Simulation summary

- orthorhombic CoPTe(010) (Pca21), 17.4 Å thin film: HSE06 hybrid DFT theoretical Eg (direct) 1.308 eV
- monoclinic Cs2CaCd2S4 (cesium calcium cadmium sulfide) (C2/m): r2SCAN+D3(BJ) theoretical Eg (direct) 2.503 eV
- hexagonal In3P2As (P63mc): HSEsol theoretical Eg (direct) 0.889 eV
- monoclinic CoTeBr (C2/m), freestanding sheet, N = 5 layers: HSE06 hybrid DFT theoretical Eg (direct) 1.716 eV
- trigonal SnB2O3F2 (P31m): HSE06 hybrid DFT theoretical Eg (direct) 5.974 eV
- monoclinic BaAgSbSe3 (P21/m): optPBE-vdW theoretical Eg (direct) 0.828 eV
- monoclinic IrSnSe (iridium tin selenide) (P21/c): GGA-PBEsol theoretical Eg (direct) 0.865 eV
- Cd3ZnS2Te2 (P3m1), (11-20) surface, 4.3 Å film: HSE06 hybrid DFT theoretical Eg (direct) 3.272 eV
- monoclinic Ga3TeSeS (Cm): HSE06+D3 theoretical Eg (direct) 1.802 eV
- tetragonal antiperovskite Li2HOCl: HSE06+D3(BJ) theoretical Eg (direct) 7.170 eV
- MgCd2S3, (10-10) film, about 10 Å thick ({211} on the underlying cubic axes): DFT-LDA theoretical Eg (direct) 0.553 eV
- orthorhombic Ag2SiSeTe2(010) (Cmc21), 7.4 Å thin film: HSE06 hybrid DFT theoretical Eg (direct) 1.971 eV